{"compound": "adsorbed InCl3 on bare Mo(110)", "system": "coverage 0.89 per nm², reacted: split into In (on Mo) and 3 × Cl (on Mo), 3 In-Cl bonds opened", "method": "r²SCAN+rVV10", "shortest bond from adsorbate In to surface Mo [Å]": 2.79, "shortest bond from adsorbate Cl to surface Mo [Å]": 2.50}
{"compound": "hydroxyl-terminated α-Al2O3(0001) (15.3 μ-OH/nm²)", "system": "band of the bend of OH bonded to two Al (the highest in wavenumber of 3 such; 4 modes per cell) at the reacting site after the step O-H* + MoF6 → O-MoF5* + HF, 1.4 nm² cell", "method": "r²SCAN+rVV10", "remark": "not checked against measurements; the product may have lower forms", "infrared intensity (per cell, field normal to the surface) [km/mol]": 35}
{"compound": "reaction Hf(NCO)2(g) + e⁻ → Hf(NCO)⁻(g) + NCO(g)", "method": "ωB97M-V//ωB97X-D3(BJ)", "remark": "not checked against measurements", "thermochemical threshold energy at 0 K [eV]": 4.92}
{"compound": "complex of two neighboring same-plane Se vacancies in a suspended monolayer of puckered GeSe", "method": "r²SCAN+rVV10", "remark": "such values missed their lab check", "transition level above valence band (+2/+1) [eV]": -0.49, "transition level below conduction band (+2/+1) [eV]": 2.10, "transition level relative to the vacuum level (+2/+1) [eV]": -5.48, "transition level above valence band (-1/-2) [eV]": 1.54, "transition level below conduction band (-1/-2) [eV]": 0.07, "transition level relative to the vacuum level (-1/-2) [eV]": -3.45}